Computed values

When calcium hydride (CaH₂) (Fm3̄m) (Pa-3 starting geometry) is calculated with DFT (LDA), the total energy with respect to the rutile-type structure is -124.0 meV atom⁻¹.